Simulation summary

Formula; Symmetry; Case; Method; Remark; Result
IrOsY; Amm2; -; DFT-r2SCAN; -; "theoretical density 14.60 g/cm³; energy relative to competing phases 7 meV/atom; cohesive energy per atom 7.06 eV per atom; density of states at the Fermi level 0.72 per eV per atom"
SnO₂; Pbca; -; r2SCAN+rVV10; -; magnetic moment per atom 0.00 μB per atom
TiBaSiO₅; C2/c; -; DFT-HSE06; -; "calculated Eg (direct) 4.21 eV; theoretical density 4.70 g/cm³"
PbTaTi₂C₂; P6₃/mmc; -; DFT-r2SCAN; -; magnetic moment per atom 0.00 μB per atom
Nb₅Ga₂O₁₀; Amm2; (100) surface plane; DFT-r2SCAN; -; ionisation energy 5.16 eV
Ge₂ON₂; Cmc2₁; -; r2SCAN+rVV10; -; "theoretical density 4.62 g/cm³; energy relative to competing phases 28 meV/atom; cohesive energy per atom 4.81 eV per atom"
ZnY₂Te₄; Pnma; -; DFT-HSE06; -; magnetic moment per atom 0.00 μB per atom
Ag₂Y₅Sb₂; Cmce; -; r2SCAN+rVV10; the magnetic order is undecided; magnetic moment per atom 0.24 μB per atom
Hf₂SrO₅; Amm2; -; r2SCAN, at 0 K, by one route; -; Ps 7.9 μC cm⁻²
MgZnS2; I-42d; -; DFT-r2SCAN; -; volume 21.1 Å³ per atom
Hf₇RbN₈; R3̄m; -; DFT-r2SCAN; -; E_form -1.76 eV per atom
NbTiHf₄Mg₂N₈; I4/mmm; (110) surface plane; DFT-r2SCAN; -; E_surf 1.52 J/m²
GaRa₃N₃; Cmce; -; DFT-r2SCAN; -; magnetic moment per atom 0.00 μB per atom
WHfGa₂Sr₄O₁₂; P4/m; -; DFT-HSE06; -; calculated band-gap energy (incl. SOC) 3.92 eV
Ni₃Li₅N₃; P6̄2m; -; DFT-r2SCAN; -; E_form -0.41 eV per atom
SrSc2W4Sb; Cmcm; -; DFT-r2SCAN; -; magnetic moment per atom 0.00 μB per atom
CuLi₄NaSb₂; Cc; -; DFT-r2SCAN; -; magnetic moment per atom 0.00 μB per atom
Nb₃BiNa₉K₃O₁₆; R3m; point defect V_O (q = 0); DFT-r2SCAN; -; ΔM_tot per vacancy 0.00 μB
Zr₂YN; P3̄m1; -; DFT-r2SCAN; -; "theoretical density 5.99 g/cm³; energy relative to competing phases 106 meV/atom; cohesive energy per atom 6.00 eV per atom; density of states at the Fermi level 0.42 per eV per atom"
AlCo₂B₂; I4₁/amd; -; DFT-r2SCAN; the magnetic order is undecided; "largest site-resolved magnetic moment 0.28 μB; spontaneous magnetization 0.00 T; magnitude of the spin polarisation of the Fermi-level density of states 0.00 %; energy change from FM to the most stable non-FM ordering -1 meV per magnetic atom"
AgCu3O4; Cmmm; (100) surface; DFT-r2SCAN; -; E_vac − EF 5.04 eV
ScTh₂Si₂; P4/mbm; -; DFT-r2SCAN; -; "shear modulus 51 GPa; modulus of elasticity in tension 130 GPa"
MgBa₂Cl₆; P3̄; -; r2SCAN+rVV10; -; "theoretical density 3.74 g/cm³; energy relative to competing phases 15 meV/atom; cohesive energy per atom 4.32 eV per atom"
B₆AsN₄; P3̄; (0001) surface plane; DFT-r2SCAN; -; E_surf 0.06 J/m²